Calculated properties

According to rev-vdW-DF2, SiH3CH3 on Mo(110) (remark: some starts fell apart, so it may be short-lived) has a shortest adsorbate-to-substrate Si–Mo bond distance of 2.58 Å, a shortest adsorbate-to-substrate H–Mo bond distance of 1.82 Å, a maximum C-H bond length within the adsorbate of 1.13 Å, a C-Si bond length of the adsorbed species of 1.92 Å and a maximum Si-H bond length within the adsorbate of 1.75 Å.